Computed values

* GdMn₂Si₂ (I4/mmm, #139), (1 0 0) slab, 5.8 Å thin film: DFT-r2SCAN calculated band gap 0.00 eV
* Sc3ZnAl2 (P4/mmm), (110) surface, 9.3 Å film: HISS calculated band gap 0.00 eV
* ordered HgSe₀.₆Te₀.₄ (Imm2, #44), (1 0 0) slab, 8.9 Å thin film: HSEsol (remark: doubtful: the cells may differ in a second way, such as a distortion that only some of them made, so their differences needn't come from the stated change) calculated band gap 1.25 eV
* AgAlSSe (Cc): DFT-PBEsol calculated band gap 1.42 eV
* In₂O₃ (R-3, #148): TM calculated band gap 1.37 eV [experiment: In2O3 (cubic, Ia-3): band gap 2.8 eV (direct)]
* Zr₂Ti₃Ge₄ (P2₁/c, #14), (0 1 0) slab, 6.9 Å thin film: HSEsol calculated band gap 0.00 eV
* RuPd₃Ge₄ (Pm, #6): DFT-r2SCAN calculated band gap 0.00 eV
* BaSr2Ca4 (P3m1): DFT-HSE06 calculated band gap 0.00 eV
* MgBe₂N₂ (P-3m1, #164), (10-11) slab, 11.4 Å thin film: DFT-HSE06 calculated band gap 3.71 eV
* Nb₃Co₂Cu (P4/mmm, #123): HSE12s calculated band gap 0.00 eV
* Ti4P5 (I4/m): rVV10 calculated band gap 0.00 eV
* Sc₆Ru₅Ag (Immm, #71), (0 0 1) slab, 20.2 Å thin film: DFT-PBEsol calculated band gap 0.00 eV